Simulation summary

## Sr$_{2}$CaGeO (P4/mmm, tetragonal)
r2SCAN meta-GGA results
colour CIELAB (L*): 66
colour CIELAB (a*): 0.00
colour CIELAB (b*): -1
colour CIELAB (C*): 1

## Pd$_{4}$AuZn$_{5}$ (P4/mmm, tetragonal)
r2SCAN meta-GGA results
colour CIELAB (L*): 82
colour CIELAB (a*): 4
colour CIELAB (b*): 12
colour CIELAB (C*): 13

## ScPtGaSi (C2/m, monoclinic)
r2SCAN meta-GGA results
colour CIELAB (L*): 78
colour CIELAB (a*): 1
colour CIELAB (b*): 2
colour CIELAB (C*): 2

## Sr2ZnGeSi2 (P63/mmc)
r2SCAN meta-GGA results
colour CIELAB (L*): 69
colour CIELAB (a*): -1
colour CIELAB (b*): 3
colour CIELAB (C*): 3